First-principles data

We ran DFT-PBEsol on Ga3As2Sb (Imm2) ((100)-plane biaxial strain: -3%) and found that its lattice constant a is 4.216 Å, its lattice constant b is 12.00 Å, its lattice constant c is 5.645 Å, its density is 5.593 g/cm³, its mean distance to the nearest neighbour is 2.448 Å and its shortest distance from Sb to its first shell of neighbours is 2.587 Å.
We ran DFT-PBEsol on a two-dimensional crystal of GeBiSbTe4 and found that its lattice constant a is 4.222 Å, its mean distance to the nearest neighbour is 2.967 Å and its height between the outermost atoms is 11.01 Å.
We ran PET-OMat-S (machine-learned potential) on Ba2PbWO6 (I4/m) and found that its volume is 16.8 Å³ per atom.
When VReS4 (P-3m1) is calculated with PBE+D3(BJ), the lattice constant a is 3.133 Å, the lattice constant c is 23.12 Å, the density is 6.172 g/cm³, the mean distance to the nearest neighbour is 2.363 Å, the shortest distance from Re to its first shell of neighbours is 2.385 Å and the longest distance from Re to its first shell of neighbours is 2.411 Å.
We ran DFT-PBE on Na3Sb (Pmm2) and found that its formation energy is -0.23 eV per atom. Experimentally, Na3Sb (P63/mmc) has a formation enthalpy of -197.6 kJ/mol.
We ran DFT-r2SCAN on Ba2CdGe2O7 (P-421m) (on the lattice of Ba2ZnGe2O7) and found that its electron effective mass is 0.40 electron masses.
We ran DFT-PBEsol on Ga6PNAs3Sb (Cm) ((010)-plane biaxial strain: +0.5%) and found that its density of states within about 0.4 eV of the Fermi level is 0.089 states/eV per atom.
We ran DFT-PBEsol on PtWSe4 (P3m1) (remark: doubtful: it includes the strain energy of another functional's geometry) and found that its formation energy is -0.22 eV per atom.
We ran r²SCAN+rVV10 on CrF2 (P2_1/c) ((100)-plane biaxial strain: +1.2%) and found that its lowest optical phonon at the zone centre (negative if imaginary) is 43.84 cm⁻¹.
When ScInN2 (C2/m) is calculated with DFT-PBEsol (remark: doubtful), the electron effective mass is 0.42 electron masses.
We ran r²SCAN+rVV10 on a two-dimensional crystal of Sn3GeS4 (remark: doubtful) and found that its ionization energy is 4.84 eV.
When ZrSe2 (P4_2/nmc) is calculated with DFT-PBE, the volume is 24.4 Å³ per atom.
When SrPbZr2O6 (I-42m) is calculated with SevenNet-l3i5 (machine-learned potential), the lowest optical phonon at the zone centre (negative if imaginary) is -96.78 cm⁻¹.
We ran DFT-PBEsol on Tl2Te5 (I4/m) (remark: without LO-TO splitting) and found that its highest zone-center phonon is 152 cm⁻¹.
We ran DFT-PBEsol on Cd4HfSnO8 (P2/m) ((010)-plane biaxial strain: +1%) and found that its electron effective mass is 0.16 electron masses.
When Rb2FBr (P4/mbm) is calculated with DFT-PBE, the volume is 32.4 Å³ per atom.
When NiPd (C2/m) is calculated with DFT-PBE, the density is 10.34 g/cm³, the mean distance to the nearest neighbour is 2.548 Å, the lattice constant a is 8.927 Å, the lattice constant b is 2.707 Å, the lattice constant c is 4.514 Å and the β of the conventional cell is 103.4 °.
When Mn2SeTe (P-4m2) (at the lattice parameters of Cd2SeTe) is calculated with DFT-PBEsol, the magnetic moment is 2.50 μB per atom.
When ZnPbSn2O6 (Cm) is calculated with MACE-MPA-0+D3(BJ) (machine-learned potential), the bulk modulus is 54 GPa.
When Pb2BiTaO6 (P4/mmm) is calculated with revPBE (remark: doubtful: it includes the strain energy of another functional's geometry), the formation energy is -1.37 eV per atom.
When PbSrFeBiO6 (F-43m) is calculated with WC (remark: not the ground state), the magnetic moment is 0.29 μB per atom.
We ran DFT-PBEsol on CoNi2Cu2 (R-3m) and found that its lattice constant a is 2.471 Å, its lattice constant c is 30.43 Å, its density is 9.394 g/cm³ and its mean distance to the nearest neighbour is 2.448 Å.
When InGaPSb (P3m1) ((0001)-plane biaxial strain: +1%) is calculated with r²SCAN+D3(BJ), the energy relative to the unstrained cell is 2.284 meV/atom and the mean in-plane stress, positive in tension is 1.405 GPa.
When MnSiO3 (R-3) is calculated with DFT-HSE06, the calculated smallest direct gap is 5.454 eV and the largest spin moment on one atom is 4.551 μB.
When NaCuO (I4/mmm) ((001)-plane biaxial strain: -1.2%) is calculated with RPBE, the energy relative to the unstrained cell is 1.588 meV/atom and the mean in-plane stress, positive in tension is -1.329 GPa.
When a two-dimensional crystal of In2TeSe is calculated with HSE06@PBE (remark: doubtful), the electron affinity is 3.99 eV.
When Ge9Si (I-4m2) (+2.25% [100]/[001] shear strain) is calculated with PBE+D3(BJ) (remark: without LO-TO splitting), the highest zone-center phonon is 386 cm⁻¹.
We ran DFT-PBE on Sc2YAl3N6 (C2/m) and found that its hole mass (harmonic mean over directions) is 0.297 m_e.
We ran rVV10 on SnGe7Te8 (Cm) and found that its volume is 30.0 Å³ per atom.
When beta-Si3N4 (+1.5% [11-20]/[1-100] shear strain) is calculated with PBE+D3, the calculated band gap is 4.06 eV. In experiments on unstrained Si3N4 (amorphous), the band gap is 5.0 eV (approximate value).
When β-Ge3N4 (P63/m) is calculated with RPBE (remark: doubtful: it includes the strain energy of another functional's geometry), the formation energy is 0.16 eV per atom. Measurements on Ge3N4 (phase not stated) find a formation enthalpy of -61.9 kJ/mol (298 K).
We ran PBE+D3(BJ) on 3R-WSe2 (pressure: 2 GPa) and found that its lattice constant a is 3.263 Å, its lattice constant c is 18.68 Å, its density is 9.883 g/cm³, its mean distance to the nearest neighbour is 2.526 Å, its shortest distance from Se to its first shell of neighbours is 2.526 Å and its longest distance from Se to its first shell of neighbours is 2.528 Å. In the lab, WSe2 (hexagonal, P63/mmc) at ambient pressure shows a density of 9 g/cm³.